Computed values

r2SCAN meta-GGA predicts that P diffusion in bulk hcp Ru (remark: this method missed its lab check) has an energy of P in the substitutional position above its ground-state configuration there of 0.00 eV, an energy of the P_Ru–V_Ru pair relative to the most stable P state there of 2.30 eV and a relative energy of the P interstitial or interstitialcy, referenced to the most stable P state there of 3.06 eV.

ωB97M-V/SMD//B3LYP-D4 with no outer waters gives the aqueous [TeF3(OH)2]⁻ ion (distorted square pyramidal, singlet) an energy of the highest occupied molecular orbital of -10.108 eV, a lowest unoccupied molecular orbital (LUMO) energy (state may be diffuse) of 0.718 eV, a solvation energy ΔE_solv in implicit solvent of -256.5 kJ mol⁻¹ and a dipole moment relative to the centre of mass of 1.44 D.

DD-PBE0 on HSE06 geometries gives the Ti_Mg-B_Mg associate in MgO (magnesium oxide) (charge +2, spin 1/2, about C1 symmetry) a summed spin population Σρ(B) of 0.00 electrons, a summed spin population Σρ(Mg) of 0.01 electrons, a summed spin population Σρ(O) of 0.09 electrons and a summed spin population Σρ(Ti) of 0.90 electrons.

ωB97M-V//ωB97X-D3(BJ) gives the ReCl5·(CH3)2NNH2 adduct preceding gas-phase protolysis to Re(CH3N(CH3)NH)Cl4 and HCl (triplet) (remark: not checked against measurements; strong spin-orbit coupling is left out) an enthalpy minus the summed enthalpies of the isolated reactants, all at 298 K of -130.4 kJ mol⁻¹.